DFT results

Formula  Symmetry  Case  Method  net magnetization [μB per atom]  measured
B2 CoFe  Pm-3m  +3% biaxial strain in the (110) plane  DFT-HSE06  2.50  unstrained CoFe (Pm-3m): saturation moment per atom = 2.4 μB (nearly complete atomic order)
EuCd<sub>2</sub>  Imma, no. 74  -  PBEsol+SOC  2.31  -
MnCo<sub>7</sub>  Im-3m, no. 229  -  AM05  1.88  -
Fe<sub>2</sub>IrZn  Cmmm, no. 65  ↑↑↓  LDA (VWN)  0.39  -